DFT results

Within PET-OMAD-S (machine-learned potential), Ag1 Cu1 Sr1 Zn1 [R3m, rhombohedral] is found to have a bulk elastic modulus of 45 GPa.
Within SG4, S2 Se2 Sn1 Zn2 [C2, monoclinic] is found to have a m$_e$* of 0.17 mₑ.
When unstrained Nb2InC (P63/mmc) is measured, the band gap is 0 eV (a metal, no gap). niobium indium carbide [R$\bar{3}$m, rhombohedral] (on the lattice of Zr2InC) was studied in PBEsol, where its calculated bandgap equals 0.00 eV.
2H-tungsten(IV) selenide (+2.25% biaxial strain in the (0001) plane) was studied in rev-vdW-DF2, where its elastic strain energy equals 13.17 meV atom⁻¹ and its mean biaxial stress (tension positive) equals 4.646 GPa.
Within HSE06, Al2 Ga1 Ti1 [I4/mmm, tetragonal] is found to have a bulk elastic modulus of 115 GPa.
hR24-tungsten triboride was studied in PET-OMAD-S (machine-learned potential), where its elastic stiffness constant C$_{44}$ equals 223.2 GPa, its VRH Poisson's ratio equals 0.201, its longitudinal wave velocity of the polycrystalline aggregate equals 7.366 km/s, its v$_t$ (polycrystal) equals 4.505 km/s and its Debye temperature (elastic) equals 709.0 K.
Ir1 N2 Sn1 Sr2 [Pmmm, orthorhombic] was studied in r2SCAN+rVV10, where its calculated bandgap equals 0.00 eV.
As1 Mg1 Na1 O4 [I$\bar{4}$, tetragonal] was studied in r2SCAN, where its volume per atom equals 15.1 Å³ per atom.
Cu3Au-type HfIr$_3$ was studied in MACE-MPA-0 (machine-learned potential) (remark: without LO-TO splitting), where its top zone-centre optical mode equals 156 cm^-1.
PtRh3 [Cmmm] (on the lattice of PtPd3) was studied in r2SCAN, where its D(E) averaged from about 0.2 eV below to about 0.2 eV above E$_F$ equals 1.645 states/eV per atom and its mean Fermi speed equals 3.786 10⁵ m/s.
Within r2SCAN, Cu1 H2 K1 [C2/m, monoclinic] (+3% uniaxial strain along [001]) is found to have an elastic strain energy of 1.663 meV atom⁻¹ and a uniaxial stress σ (positive in tension) of 1.113 GPa.
Ag1 Au3 Zn4 [R$\bar{3}$m, rhombohedral] (at 5 GPa) was studied in AM05, where its calculated bandgap equals 0.00 eV.